DFT results

1. monoclinic WF3 (tungsten trifluoride) (C2/m): r2SCAN+rVV10 density 8.633 g/cm³, mean distance to the nearest neighbour 2.053 Å, lattice constant a 4.538 Å, lattice constant b 7.855 Å, lattice constant c 5.426 Å, β of the conventional cell 106.7 °
2. tetragonal SrIrAl4Si2 (P4/mmm): r2SCAN density 4.983 g/cm³, mean distance to the nearest neighbour 2.575 Å, lattice constant a 4.217 Å, lattice constant c 8.318 Å, mean distance from the Sr site to its 16 nearest neighbours 3.352 Å
3. CsAuBr2 (C2/m): PBEsol density 3.752 g/cm³, mean distance to the nearest neighbour 2.689 Å, mean distance from Cs to its 6 nearest neighbours 3.617 Å
4. BaAgGe (P4/nmm): r2SCAN density 6.292 g/cm³, mean distance to the nearest neighbour 2.962 Å, lattice constant a 4.697 Å, lattice constant c 7.603 Å, mean distance from the Ge site to its 4 nearest neighbours 2.751 Å